Calculated properties

crystal; symmetry; system; method; remark; result
tetragonal BLaMn2Si2; P4/mmm; point defect N_B, 1 of 4 replaced; HSE06; doubtful: it includes the strain energy of another functional's geometry; substitution energy E_sub -5.8 eV
In3AlAs4; P3m1; (11-20) surface, 4.2 Å film; HSE06; -; E_surf 0.4 J m⁻²
tetragonal AsBSi2; I-42d; (110) face, d_slab = 7.2 Å; PBEsol; -; E_surf 1.6 J m⁻²
V3Co; Pm-3n; Ir substituting for V, 1 in 24; TM; doubtful: it includes the strain energy of another functional's geometry; substitution energy E_sub -0.5 eV
orthorhombic AlGaNiRu; Pmmm; -; N12; -; bulk modulus B 201 GPa
orthorhombic CaH4Pt; Immm; (100) face, d_slab = 11.6 Å; r²SCAN+rVV10+SOC; -; E_surf 0.8 J m⁻²
tetragonal AuIr2Zn3; P4/mmm; -; optPBE-vdW; -; density of states within about 0.2 eV of the Fermi energy 0.286 states/eV per atom
RhPd3; I4/mmm; Co substituting for Pd (site 1 of 2), 1 in 24; PBEsol; -; substitution energy E_sub 0.1 eV